Computed values

[r²SCAN] Hf₄IrAg intermetallic in No. 123: unscreened plasma energy of free electrons = 3.54 eV, least unscreened plasma energy over polarisations = 2.18 eV, lowest plasmon = 13.76 eV, sunlight absorbed by an opaque piece = 43 %, daylight through a 10 nm film = 21 %, width of hyperbolic range = 0.00 eV
[r²SCAN] magnesium copper silicide (MgCu₂Si₂) in No. 139: reflectance (450 nm) = 41 %, reflectance (550 nm) = 50 %, reflectance (633 nm) = 40 %, reflectance (650 nm) = 38 %